{"formula": "YFe6Ge6 (yttrium iron germanide)", "sg": "Cmcm, No. 63", "xc": "r2SCAN", "bulk modulus [GPa]": 129}
{"formula": "LuPt2B (lutetium platinum boride)", "sg": "P6222, No. 180", "xc": "r2SCAN", "bulk modulus [GPa]": 182}
{"formula": "Ca2VN3 (calcium vanadium nitride)", "sg": "C2/c, No. 15", "xc": "r2SCAN", "bulk modulus [GPa]": 103}
{"formula": "C10H24Mn2O14", "sg": "P-1, No. 2", "xc": "r2SCAN+rVV10", "bulk modulus [GPa]": 26}
{"formula": "Ca3Mg4Zn4 intermetallic", "sg": "Immm, No. 71", "xc": "r2SCAN", "bulk modulus [GPa]": 39}
{"formula": "TaCuAu4", "sg": "P4/mmm", "xc": "r2SCAN", "bulk modulus [GPa]": 167}
{"formula": "Ta4W intermetallic", "sg": "I4/m, No. 87", "xc": "r2SCAN", "bulk modulus [GPa]": 219}
{"formula": "Ca3TeO4Br2", "sg": "Amm2", "xc": "r2SCAN", "bulk modulus [GPa]": 42}
{"formula": "Ca3Ni7Si2", "sg": "R-3m", "xc": "r2SCAN", "bulk modulus [GPa]": 108}
{"formula": "barium trisulfide", "sg": "P-421m, No. 113", "xc": "r2SCAN+rVV10", "bulk modulus [GPa]": 42}
{"formula": "Y2Rh12Si7", "sg": "P-3", "xc": "r2SCAN", "bulk modulus [GPa]": 206}
{"formula": "Y3Ni4Sn2Si2 (yttrium nickel tin silicide)", "sg": "Immm, No. 71", "xc": "r2SCAN", "bulk modulus [GPa]": 113}